DFT results

CaCuIrLa(110) surface in Amm2, no. 38 (d_slab = 8.6 Å) was studied in BEEF-vdW, where its WF equals 3.27 eV.